Computed values

As measured, KNbO3 (Amm2) has a size of the birefringence of 0.1478 (single crystal) and a refractive index of 2.3. HSE06, of the electrons alone, at long wavelengths predicts that rhombohedral KNbO₃ (space group R3̄) has a linear birefringence of 0.286 and a refr. index of 1.838.
r2SCAN meta-GGA gives tetragonal LaZn₂Ga₂ (space group I4/mmm) a cell volume per atom of 19.5 Å³ per atom.
r2SCAN+D4 gives orthorhombic LuOI (space group Pmmn) a crystallographic density D_x of 6.83 g/cc and an energy relative to the most stable decomposition products of 47 meV atom⁻¹.
HSE06 hybrid DFT predicts that Sr2CdAs2 (space group Cmc21) has a calculated band gap of 1.25 eV.